Simulation summary

We ran r2SCAN on r2SCAN+rVV10 geometries on a surface Zn atom (bonded to 4 O; 1.2 Å below the adsorbate-free surface's top heavy atom; one of 3 alike) beside reacted AlMe2Cl (split into C2H6Al (on O) and Cl (on Zn)) on hydroxylated (0001) slab of wurtzite ZnO (bridging OH: 5.6 nm⁻²) (0.92 nm⁻² coverage) (remark: the slab has an unscreened polarization field; other products may be lower) and found that its Zn Bader charge (ground state) is 1.31 e, its Bader charge on core-ionised Zn, counting the hole's positive charge is 1.87 e and its CLS_max − CLS_min for Zn 2p3/2 over like atoms (initial state) is 0.26 eV.
When a surface Zn atom (bonded to 4 O; 1.6 Å below the adsorbate-free surface's top heavy atom) beside reacted Ta(NMe2)5 (split into C8H24N4Ta (on Ga and O) and C2H6N (on Ga)) on clean surface of InGaZnO$_4$ in the amorphous phase (0.86 nm⁻² coverage) is calculated with r2SCAN on r2SCAN+rVV10 geometries (remark: one small patch, and a learned potential made the glass; other products may be lower), the Zn Bader charge (ground state) is 1.32 e and the Bader charge on core-ionised Zn, counting the hole's positive charge is 1.90 e.